Within ωB97X-D3(BJ), the gas-phase adduct of TaF5 with PH3 preceding protonolysis to Ta(PH2)F4 and HF (singlet state) is found to have a r(Ta–F) of the scissile bond of 1.89 Å, a Mayer bond order of the reaction's scissile Ta–F bond of 1.01, a r(H–P) of the scissile bond of 1.41 Å, a Mayer bond order of the reaction's scissile H–P bond of 0.96, a tantalum–phosphorus distance for the bond that the reaction forms of 2.74 Å and a Ta-P Mayer bond order (bond formed by the reaction) of 0.45.